{"formula": "p(2×1)-O/Mo(110) (0.5 ML, threefold hollow)", "case": "surface Mo atom (bonded to O and 10 Mo, and to Cl of the adsorbate; 1.1 Å below the adsorbate-free surface's top heavy atom; one of 4 alike) beside reacted Cl2 (split into 2 × Cl (on Mo)), adsorption density 0.89 nm⁻²", "xc": "RPBE ΔSCF on r²SCAN+rVV10 geometries", "remark": "other products may be lower", "core-level Mo 3d5/2 binding energy (from the Fermi level, calibrated to one measured line) [eV]": 228.04, "core-level Mo 3d5/2 binding-energy shift (relative to the substrate's own line) [eV]": 0.14}
{"formula": "α-cristobalite SiO2(101) surface with a single-silanol density of 4.9 nm⁻²", "case": "reaction O-SiH2(NHtBu)* + H2O + H2O → O-SiH2(OH)* + tBuNH2 + H2O (co-reactant's ligand exchange; following O-H* + SiH2(NHtBu)2 → O-SiH2(NHtBu)* + tBuNH2; the grafted Si is bonded to one O of the surface), 1.63 nm² simulation cell", "xc": "transition-state theory on rev-vdW-DF2//r²SCAN+rVV10", "remark": "r2SCAN+rVV10 missed its lab check on barriers; a higher saddle may lie on the way; a lower path may exist; the products lie above the transition state", "log10 of the rate constant of crossing the barrier in s⁻¹ (from the adsorbed state, 100 °C)": 0.2, "log10 of the rate constant of crossing the barrier in s⁻¹ (from the adsorbed state, 200 °C)": 2.6, "log10 of the rate constant of crossing the barrier in s⁻¹ (from the adsorbed state, 300 °C)": 4.0, "log10 of the rate constant of crossing the barrier in s⁻¹ (from the adsorbed state, 400 °C)": 5.1}
{"formula": "B2 ruthenium aluminide", "sg": "Pm-3m", "case": "antimony on the aluminum site (Sb_{Al})", "xc": "r²SCAN", "remark": "not checked against measurements", "isotropic principal value of the elastic dipole (positive if it expands the crystal) [eV]": 8.5}
{"formula": "gaseous Hf(NEt2)⁺", "case": "singlet, cation of: (diethylamido)hafnium", "xc": "B2GP-PLYP-D3(BJ)//ωB97X-D3(BJ)", "electronic energy of the triplet relative to the singlet [eV]": 0.49}
{"formula": "arsenic atom replacing tin in a free-standing 1T-SnS2 monolayer", "xc": "dielectric-dependent range-separated hybrid r²SCAN", "most stable charge with Fermi level in mid gap [e]": 0.00, "highest stable charge [e]": 1, "lowest stable charge [e]": -1}
{"formula": "am-InGaZnO4", "case": "Ga atom (with a share of the trapped electrons; neighbours O at 1.87, 1.88 and 1.93 Å; nearest metal In at 2.66 Å; 2.78 Å from the defect) at interstitial H (charge -1; as a hydroxyl; nearest metals Zn at 2.4 Å, Zn at 2.4 Å, Zn at 2.5 Å, In at 2.7 Å and Ga at 2.8 Å)", "xc": "LAK on r²SCAN geometries", "remark": "such values missed their lab check; a learned potential made the glass; metals trap two of the electrons, and in HSE06 such forms are almost never as stable as charge +1; includes a lasting rearrangement of the glass", "quadrupole coupling C_Q of ⁷¹Ga [MHz]": 22.3, "field-gradient asymmetry η": 0.55}
{"formula": "Si(100)-(2×1), with one H on each dimer atom", "case": "C atom (in C3H8N; bonded to 3 H and C) of the adsorbed product of the step Si-H* + Hf(NEtMe)4 → Si-NEtMe* + HfH(NEtMe)3, coverage 0.85 per nm²", "xc": "r²SCAN+rVV10", "remark": "the product may have lower forms", "bond length C-H [Å]": 1.09, "bond length C-C [Å]": 1.52, "height above the adsorbate-free surface's top heavy atom [Å]": 3.2}
{"formula": "a (001) superlattice of perovskite SrTiO3 and CaTiO3", "case": "1 and 1 cation planes in turn, stress-free, space group Pmc21, pseudocubic axes a ≤ b", "xc": "LDA", "remark": "the same calculation in r2SCAN+rVV10 missed its lab check; the cell is polar, so this may be a frozen ferroelectric's response; omits the quantum motion that keeps real SrTiO3 non-polar", "soft-mode frequency along a [cm-1]": 110, "soft-mode frequency along b [cm-1]": 110, "soft-mode frequency along c [cm-1]": 100, "soft-mode share of the ionic permittivity along a": 0.38, "soft-mode share of the ionic permittivity along b": 0.38, "soft-mode share of the ionic permittivity along c": 0.86}
{"formula": "dissociation of adsorbed CH3Cl into adsorbed CH3 and Cl on Mo/N-terminated β-Mo2N(001)", "xc": "rev-vdW-DF2", "remark": "not checked against measurements", "reaction energy (each species adsorbed separately) [eV]": -1.86}
{"formula": "N substituting for O, with H added, near the a-HfO2/a-InGa3Zn2O8 interface", "case": "in the amorphous InGa3Zn2O8, 6.4 Å away from interface 1", "xc": "HSE", "remark": "one site in one model; the passivant doesn't stay bonded at the defect; includes a wider rearrangement of the stack; its depth differs with its charge; this method missed its lab check", "transition level above valence band of amorphous InGa3Zn2O8 (+2/0) [eV]": 1.21}
{"formula": "NiCp(NO) adsorbed on Ni/Si-terminated NiSi(111)", "xc": "r²SCAN+rVV10//rev-vdW-DF2", "remark": "the same calculation in rev-vdW-DF2 missed its lab check", "adsorption energy (negative if bound) [eV]": -3.27, "formation energy (against Ni(s), CH4(g), NH3(g), H2O(g) and H2(g)) [eV]": 7.12}
{"formula": "am-In2O3", "case": "O atom (neighbours In at 2.15 Å (which has 6 O), In at 2.18 Å (5 O), In at 2.24 Å (4 O), In at 2.42 Å (5 O); 2.91 Å from the defect) at an O vacancy holding one H (charge +1; as H on metal; the missing O was bonded to 3 In; nearest metals In at 1.9 Å, In at 2.0 Å, In at 2.9 Å, In at 3.6 Å and In at 3.7 Å)", "xc": "LAK ΔSCF on r²SCAN geometries", "remark": "not checked against measurements; a learned potential made the glass; without the cell's charged background, about 0.2 eV higher per unit of positive charge", "core-level O 1s binding-energy shift (relative to its element's mean in the defect-free film) [eV]": 0.32}
{"formula": "defect-free O site near the all-amorphous interface of Al2O3 on InGaZn4O7", "case": "1.9 Å into the amorphous Al2O3 from interface 1, total charge +1, reaction: O-H → H on another O, sought towards the channel's middle", "xc": "r²SCAN + harmonic transition-state theory", "remark": "one path at one site in one model; the products have a lower arrangement; only H's modes are counted; no tunnelling; not checked against measurements", "kinetic isotope effect on the reverse rate, hydrogen over deuterium (at 125 °C)": 3.1, "kinetic isotope effect on the reverse rate, hydrogen over deuterium (at 400 °C)": 2.2}
{"formula": "structurally amorphous W45N30O25", "case": "rapidly cooled from the liquid state", "xc": "GGA-PBEsol", "remark": "not fully relaxed; a learned potential made the glass", "shortest distance from O to the nearest O [Å]": 2.34, "shortest distance from O to the nearest N [Å]": 2.30, "shortest distance from O to the nearest W [Å]": 1.73, "shortest distance from N to the nearest N [Å]": 2.39, "shortest distance from N to the nearest W [Å]": 1.79, "shortest distance from W to the nearest W [Å]": 2.50}
{"formula": "Rh(CH2CHCH2)3* → Rh(CH2CHCH2)2(CH2CHCH)* + H* on Rh(111) precovered with 5.1 O/nm²", "case": "periodic surface cell of 1.57 square nanometres", "xc": "optB88-vdW//rev-vdW-DF2", "remark": "the same calculation in rev-vdW-DF2 missed its lab check on clean surfaces' barriers", "activation barrier from the adsorbed reactant [eV]": 0.88, "energy of the transition state less that on the clean surface, both relative to the gas [eV]": 0.08}
{"formula": "gaseous Pd(allyl)(NH2)", "case": "name: (allyl)(amido)palladium", "xc": "ωB97M-V//ωB97X-D3(BJ)", "C 2p share of the extra electron's orbital in the relaxed anion [%]": 44, "Pd 4d share of the extra electron's orbital in the relaxed anion [%]": 35, "N 2p share of the extra electron's orbital in the relaxed anion [%]": 13, "share of the extra electron's orbital in the relaxed anion that lies outside the free atoms' occupied shells [%]": 4, "root-mean-square radius of the extra electron's orbital in the relaxed anion [Å]": 2.1}
{"formula": "gaseous ZnCl2(CO)", "case": "name: carbonyldichlorozinc", "xc": "r²SCAN-D4//ωB97X-D3(BJ)", "remark": "not checked against measurements", "vertical ionization energy [eV]": 10.64, "adiabatic ionization energy [eV]": 10.33, "vertical electron affinity [eV]": 0.42, "adiabatic electron affinity [eV]": 1.71, "anion vertical detachment energy [eV]": 2.45}
{"formula": "rhodium silicide (RhSi)", "sg": "Pnma", "case": "complex of one Rh atom on an Si site and one Si vacancy", "xc": "r²SCAN", "remark": "not checked against measurements", "binding energy (positive if they attract) (Si vacancy and Rh on Si's site) [eV]": 0.52}
{"formula": "amorphous indium gallium zinc oxide with an atomic ratio of In:Ga:Zn = 1:1:4", "case": "Zn atom (bonded to 4 O; 3.27 Å from the defect) at an O vacancy holding one H (charge +1; as H on metal; the missing O was bonded to 1 Ga and 2 Zn; nearest metals Zn at 1.9 Å, Ga at 1.9 Å, Zn at 2.3 Å, Zn at 3.5 Å and In at 3.6 Å)", "xc": "LAK on r²SCAN geometries", "remark": "such values missed their lab check; a learned potential made the glass; the sign means little, as η is near 1", "quadrupole coupling C_Q of ⁶⁷Zn [MHz]": 12.0}
{"formula": "the reaction Al(N(CH3)2)2(acac)* → Al(N(CH3)2)(acac)* + N(CH3)2* on Al-terminated θ-CuAl2(001)", "case": "acac: acetylacetonate", "xc": "r²SCAN+rVV10//rev-vdW-DF2", "remark": "the same calculation in rev-vdW-DF2 missed its lab check", "activation barrier from the adsorbed reactant [eV]": 1.40, "energy of the transition state relative to the gas-phase reactant [eV]": -1.62}
{"formula": "ZrO2:La (monoclinic P21/c, 12.5 cat.% La, compensating V_O at 3.12% of O sites, dopants sequentially filling adjacent cation planes ⊥ polar-phase c axis)", "case": "relaxed lattice, Zr28La4O62 simulation cell", "xc": "r²SCAN+rVV10", "density [g/cm³]": 5.885, "effective polar phonon frequency [cm-1]": 313}
{"formula": "amorphous In-Zn-O with In:Zn = 5:1", "case": "O atom (bonded to 4 In at 2.09 to 2.21 Å), pristine, quenched model 2", "xc": "HSE06 on r²SCAN geometries", "remark": "such values missed their lab check; a learned potential made the glass", "quadrupole coupling C_Q of ¹⁷O [MHz]": 2.41}
{"formula": "fluorinated wurtzite ZnO(0001), with 5.6 bridging F per nm²", "case": "etch step *ZnF + HF(g) → *ZnF-F + H (on 1 O) (HF splitting its H-F bond), initial O–Zn bond lengths of 1.93, 1.93, 1.93 and 1.98 Å for one O at the site, 1.08 nm² cell", "xc": "rev-vdW-DF2//r²SCAN+rVV10", "remark": "not checked against measurements; other bonds change too; the polar slab has an unscreened field", "energy of the same dissociation (from the separated reactants to its lowest product found, which may be bonded otherwise than in the equation) [eV]": -0.70}
{"formula": "P21/c Hf0.5Zr0.5O2 co-doped with 12.5% La and 6.25% Ge on the cation sublattice, charge-compensated by vacancies on 3.12% of O sites", "case": "fully relaxed, single Hf13Zr13La4Ge2O62 SQS", "xc": "LDA", "remark": "not checked against measurements", "shortest edge of the pseudocubic cell [Å]": 5.121, "middle edge of the pseudocubic cell [Å]": 5.163, "longest edge of the pseudocubic cell [Å]": 5.266}